DFT results

According to PBE, SrPbZr2O6 [Pmm2] (on the lattice of SrPbTi2O6) has a me* of 0.69 m_0.